| Crystal | Functional | Remark | Result |
|---|---|---|---|
| Pb(001) on LaB6(111) (calcium hexaboride structure) | r²SCAN+rVV10 | - | interfacial work of separation 0.72 J/m²; min(W$_{sep}$, 2γ_metal) 0.72 J/m²; wetting angle θ 57 degrees; vertical distance across the interface 2.50 angstrom |
| Fm-3m BaO(100) on P63/mmc CuAlO2(10-10) | r²SCAN+rVV10 | - | interfacial work of separation 0.54 J/m²; shortest interfacial contact distance 1.76 angstrom; interfacial dipole energy -1.20 eV |
| tetragonal CuGaS$_{2}$(110) covered by tetragonal WSi$_{2}$(101) | r²SCAN+rVV10 | this method failed a lab check: work of separation | interfacial work of separation 1.40 J/m² |
| cubic ZrIr$_{3}$(100) covered by rhombohedral Ni$_{3}$S$_{2}$(10-11) | r²SCAN+rVV10 | - | interfacial work of separation 3.48 J/m²; shortest interfacial contact distance 2.30 angstrom; work function difference (Ni$_{3}$S$_{2}$ minus ZrIr$_{3}$) -0.08 eV |
| Bi(0001) on top of anatase-structured TiO$_{2}$(101) | r²SCAN+rVV10 | this method failed a lab check: a work of adhesion's change between two substrates | interfacial work of separation 0.39 J/m²; min(W$_{sep}$, 2γ_metal) 0.39 J/m² |
| Pb(111) on top of Al-terminated AlB$_{2}$(10−14) | r²SCAN+rVV10 | - | interfacial work of separation 1.13 J/m²; min(W$_{sep}$, 2γ_metal) 0.93 J/m²; wetting angle θ 0 degrees; vertical distance across the interface 2.04 angstrom |
| Pnma Sb2S3(100) on Amm2 BaTiO3(010) | r²SCAN+rVV10 | - | interfacial work of separation 0.61 J/m²; shortest interfacial contact distance 2.38 angstrom; interfacial dipole energy 0.48 eV |
| Pm-3m TbZn(100) on Cmcm Sr3Sn2O7(100) | r²SCAN+rVV10 | this method failed a lab check: work of separation | interfacial work of separation 1.48 J/m² |